* clean amorphous Al2O3, surface Al atom (bonded to 4 O, and to Cl of the adsorbate; 1.0 Å below the adsorbate-free surface's top heavy atom) beside reacted HfCl4 (split into Cl3Hf (on Al and O) and Cl (on Al)), adsorbate coverage of 0.90 per nm²: r2SCAN ΔSCF on r2SCAN+rVV10 geometries (remark: its lab check passed, but had no case like this; one small patch, and a learned potential made the glass; its calibration, in a metal, may not carry over; other products may be lower) Al 2p3/2 core-level binding energy (CLBE, from the surface's pre-adsorption vacuum level, aligned to one measured peak) 80.37 eV